{"formula": "ScIn₂AlN₄", "sg": "Pmmm, #47", "xc": "r²SCAN", "remark": "doubtful: it includes the strain energy of another functional's geometry", "enthalpy of mixing ΔH_mix from the Pmmm end members Sc₃AlN₄ and In₃AlN₄ [meV/atom]": 42.35}